Computed values

compound, space group, case, theory, result
ThCr2Si2-type BaCo₂As₂, -, alternating spin-up and spin-down (110) planes, PBE, D(E) averaged from about 0.4 eV below to about 0.4 eV above E_F 0.816 states/eV per atom; largest single-site spin moment (m_max) 0.436 μB; ΔE vs. the FM-initialized calculation 11.22 meV per Co atom
LaNdCuO4, I4mm, -2.4% uniaxial strain along [110], PBE, volume 14 Å^3/atom
LiBaBiTeO6, F-43m, -, r2SCAN, ΔE_f -1.8 eV/atom
Sb₄Bi₃Br₃, "C2/m, #12", at a pressure of 1 GPa, PBE, unit-cell parameter a 23.05 Å; b-axis lattice constant 4.008 Å; c lattice constant 7.215 Å; density 6.869 g/cm3; ⟨d_NN⟩ 3.017 Å; min. Bi–1NN distance 2.959 Å